Computed values

| formula | symmetry | case | functional | result | experiment |
|---|---|---|---|---|---|
| Sr₂TiNbO₆ (strontium titanium niobium oxide) | I4/m | La on the Sr site (La_Sr), substitution level 1/6 | PBEsol | density of states within about 0.4 eV of the Fermi level 0.248 states/eV per atom | - |
| 8H-ZnS | P63mc | P substituting for S (site 3 of 4), 4.17% P | r2SCAN | computed widest gap near the Fermi level 2.405 eV; computed gap between filled and empty levels 0.000 eV | undoped ZnS (8H, P63mc): band gap = 3.83 eV |